Computed values

rhombohedral CuCrS$_2$ [R3m, rhombohedral], tin at the chromium position ($\mathrm{Sn_{Cr}}$), 1 out of 7 / PBEsol / net spin moment of the cell: 17 μB / largest spin moment on one atom: 2.739 μB
orthorhombic Cu$_2$ZnO$_4$ [Fddd, orthorhombic], neutral fluorine in an interstitial position ($\mathrm{F_{i}}$), 28-site supercell / PBE+D3(BJ) / net spin moment of the cell: 1 μB / largest spin moment on one atom: 0.343 μB
CuPt-ordered InAlP$_2$, lead at the indium position ($\mathrm{Pb_{In}}$), 1 out of 7 / PBEsol / net spin moment of the cell: 0.911 μB / largest spin moment on one atom: 0.109 μB
tetragonal Al$_2$PAs [P$\bar{4}$m2, tetragonal], neutral vacancy on the aluminum sublattice ($\mathrm{V_{Al}}$), 32-site supercell / RPBE (remark: doubtful: the moment doesn't fit the electron count, so bands are partly filled on this k-mesh) / net spin moment of the cell: 1.874 μB / largest spin moment on one atom: 0.142 μB
BCT-ZnO, silver at the zinc position ($\mathrm{Ag_{Zn}}$), 1 out of 16 / PBEsol / net spin moment of the cell: 0.963 μB / largest spin moment on one atom: 0.275 μB
rhombohedral Al$_2$PSb [R3m, rhombohedral], neutral vacancy on the phosphorus sublattice ($\mathrm{V_{P}}$), 28-site supercell / r2SCAN (remark: doubtful) / net spin moment of the cell: 0.250 μB / largest spin moment on one atom: 0.016 μB
tetragonal ZnGa$_2$O$_4$ [I4$_1$/amd, tetragonal], manganese at the zinc position ($\mathrm{Mn_{Zn}}$), 1 out of 4 / PBEsol / net spin moment of the cell: 5.001 μB / largest spin moment on one atom: 4.357 μB
trigonal Sn$_2$PtS$_5$Se [P3m1, trigonal], chromium at the platinum position ($\mathrm{Cr_{Pt}}$), 1 out of 4 / rev-vdW-DF2 (remark: doubtful: the moment doesn't fit the electron count, so bands are partly filled on this k-mesh) / net spin moment of the cell: 2.126 μB / largest spin moment on one atom: 2.685 μB
hexagonal CsNiF$_3$ [P6$_3$/mmc, hexagonal], neutral vacancy on the cesium sublattice ($\mathrm{V_{Cs}}$), 30-site supercell / PBE / net spin moment of the cell: 13 μB / largest spin moment on one atom: 1.735 μB
tetragonal Ca$_2$Ge [I4/mmm, tetragonal], potassium at the calcium position ($\mathrm{K_{Ca}}$), 1-in-16 doping, with +1.5% equibiaxial strain parallel to (001) / PBE (remark: doubtful) / net spin moment of the cell: 1 μB
trigonal SnSi$_3$C$_4$ [P3m1, trigonal], neutral vacancy on the tin sublattice ($\mathrm{V_{Sn}}$), 32-atom supercell, -1.5% in-plane biaxial strain, (0001)-oriented in the ordered crystal's frame / r2SCAN (remark: doubtful: the moment doesn't fit the electron count, so bands are partly filled on this k-mesh) / net spin moment of the cell: 1.068 μB / largest spin moment on one atom: 0.417 μB
antifluorite Mg$_2$Ge [Fm$\bar{3}$m, cubic], indium at the germanium position ($\mathrm{In_{Ge}}$), 1 out of 8 / PBE (remark: doubtful) / net spin moment of the cell: 0.341 μB / largest spin moment on one atom: 0.048 μB
rutile TiO$_2$, silver at the titanium position ($\mathrm{Ag_{Ti}}$), 1 out of 16 / TPSS / net spin moment of the cell: 1 μB / largest spin moment on one atom: 0.320 μB
rhombohedral GaAl$_3$O$_6$ [R3, rhombohedral], silicon at the aluminum position ($\mathrm{Si_{Al}}$) (site 3 of 3), 16.7% Si doping / r2SCAN (remark: doubtful) / net spin moment of the cell: 0.951 μB / largest spin moment on one atom: 0.414 μB
WMo3SeTe7 [P3m1], neutral Mo vacancy (site 1 of 3), 36-atom cell / rVV10 (remark: doubtful: the moment doesn't fit the electron count, so bands are partly filled on this k-mesh) / net spin moment of the cell: 0.532 μB / largest spin moment on one atom: 0.175 μB
trigonal MgZnO$_2$ [P3m1, trigonal], lithium at the magnesium position ($\mathrm{Li_{Mg}}$) (site 1 of 3), 1 out of 9 / PBEsol+U (remark: doubtful) / net spin moment of the cell: 0.044 μB / largest spin moment on one atom: 0.005 μB
MnSe [R-3m], Fe substituting for Mn, 1 in 14 / r2SCAN / net spin moment of the cell: 1 μB / largest spin moment on one atom: 4.345 μB
rhombohedral BaSr$_2$P$_2$O$_8$ [R$\bar{3}$m, rhombohedral], neutral vacancy on the phosphorus sublattice ($\mathrm{V_{P}}$), 26-site supercell / PBE / net spin moment of the cell: 1 μB / largest spin moment on one atom: 0.204 μB
rhombohedral C2GaV [R3m], W replacing vanadium (W_V), substituted fraction x = 1/7 / PBEsol (remark: doubtful) / net spin moment of the cell: 0.250 μB / largest spin moment on one atom: 0.034 μB
β-Si$_3$N$_4$, antimony at the silicon position ($\mathrm{Sb_{Si}}$), 1 out of 18 / r²SCAN+D4 / net spin moment of the cell: 1 μB / largest spin moment on one atom: 0.166 μB
orthorhombic SnGeO$_4$ [Cmmm, orthorhombic], neutral vacancy on the tin sublattice ($\mathrm{V_{Sn}}$), 24-site supercell / RPBE (remark: doubtful: the moment doesn't fit the electron count, so bands are partly filled on this k-mesh) / net spin moment of the cell: 2.319 μB / largest spin moment on one atom: 0.626 μB
trigonal Si$_2$GeSn [P3m1, trigonal], neutral vacancy on the silicon sublattice ($\mathrm{V_{Si}}$) (next to 1 Ge and 3 Sn), 36-site supercell / PBE (remark: doubtful) / net spin moment of the cell: 0.217 μB / largest spin moment on one atom: 0.022 μB
NaLiBa2As2 [P-62m], Se substituting for As (next to 6 Ba and 3 Na), 1 in 12 / rev-vdW-DF2 (remark: doubtful: the moment doesn't fit the electron count, so bands are partly filled on this k-mesh) / net spin moment of the cell: 0.557 μB / largest spin moment on one atom: 0.018 μB
rhombohedral Al$_2$O$_3$ [R$\bar{3}$, rhombohedral], neutral vacancy on the aluminum sublattice ($\mathrm{V_{Al}}$) (site 3 of 3), 40-site supercell / r²SCAN+rVV10 / net spin moment of the cell: 3 μB / largest spin moment on one atom: 0.510 μB